Calculated properties

Compound	Symmetry	Case	Theory	Remark	Result	experiment
scheelite-type BaWO4	I41/a	-	r2SCAN+rVV10	-	formation energy from the elements -2.90 eV atom⁻¹	formation enthalpy -2.94 eV/atom (298 K)
(01-13) Sc4Al2N3 surface	P-3m1	-	DFT (r2SCAN)	-	WF 2.74 eV	-
Ti2Ge	P-62m	-	DFT (r2SCAN)	-	volume 16.2 Å^3/atom	-
AlNb3O6	P6_322	-	DFT (r2SCAN)	-	magnetic moment per atom 0.00 μB per atom	-
(100) YMgO surface	Cmce	-	DFT (r2SCAN)	-	surface energy 0.90 J/m^2	-
(10-12) Na6SeS5 surface	P31m	-	r2SCAN+rVV10	-	surface energy 0.47 J/m^2	-
Ag12Ti5SnS18	P1	Cl at the S position	r2SCAN+rVV10, against HSE06's band edges	-	dopant donor level below the CBM 0.14 eV; deepest defect level measured from the nearest band edge 0.14 eV	-
silver subfluoride (Ag2F)	-	-	r2SCAN, with the LDA for the positron	-	lifetime of delocalized positrons in the perfect lattice 135 ps	-
TiBeC	P63/mmc	-	DFT (r2SCAN)	-	formation energy from the elements -0.63 eV atom⁻¹	-
(310) ordered Zr0.2Ti0.8N surface	I4/m	-	DFT-PBEsol	-	surface energy 1.50 J/m^2	-
Dy15Mg2I16Cl31	P1	-	optB86b-vdW	-	volumetric mass density 4.32 g cm⁻³; energy above the lowest-energy combination of other phases 58 meV atom⁻¹	-
Sr2Si3O8	P2_1/c	-	DFT (r2SCAN)	-	clamped-ion permittivity ε∞ computed with the r2SCAN functional 2.60	-
Tb3AsSe3	I4132	-	r2SCAN+rVV10	-	volume 27.6 Å^3/atom	-
yttrium carbodiimide	R-3c	-	DFT (r2SCAN)	-	volumetric mass density 2.77 g cm⁻³; energy above the lowest-energy combination of other phases 7 meV atom⁻¹; atomization energy per atom 6.37 eV atom⁻¹	-
Rb3Li2CuMg2ZnTeS5	Imm2	-	r2SCAN+rVV10	-	energy above the lowest-energy combination of other phases 36 meV atom⁻¹	-
SrMgCdP2	P2_1/c	temperature: 300, carriers: holes, doping: 19	DFT (r2SCAN)	-	AMSET p-type PF_best/PF_worst at 300 K and the optimal doping for the best axis 1.1; figure of merit zT at 300 K and optimal hole doping, using an assumed value of κl 0.36; hole deformation potential Ξh 2.0 eV; high-frequency dielectric constant used as input to AMSET 8.0; static dielectric constant used in AMSET 14.9	-
CsY2Zr2NbN6	P-3m1	-	r2SCAN+rVV10	-	volumetric mass density 6.53 g cm⁻³; energy above the lowest-energy combination of other phases 81 meV atom⁻¹; atomization energy per atom 6.39 eV atom⁻¹; density of states at the Fermi level 0.11 per eV per atom	-
Ni5Ir2Al5GeSi2	R3m	-	DFT (r2SCAN)	-	volumetric mass density 8.18 g cm⁻³; energy above the lowest-energy combination of other phases 82 meV atom⁻¹; atomization energy per atom 5.17 eV atom⁻¹; density of states at the Fermi level 0.31 per eV per atom	-
Sr3CrO5	P4/ncc	-	DFT (r2SCAN)	-	K0 56 GPa	-
(101) Li3TlTiSe4 surface	Pnma	-	r2SCAN+rVV10	perhaps lowered by a distortion	surface energy 0.44 J/m^2	-
vanadium dioxyfluoride	P2_1/c	-	r2SCAN+rVV10	-	volume 13.3 Å^3/atom	-
PbBr2	Pca21	(210) surface	r2SCAN+rVV10	-	surface energy 0.29 J/m^2	-
(CO2)(TeF6)	P2/m	(11-1) surface plane	r2SCAN+rVV10	-	surface energy 0.13 J/m^2	-
Zn6PtO8	Pnnm	-	hybrid DFT (HSE06)	-	calculated energy band gap 2.46 eV	-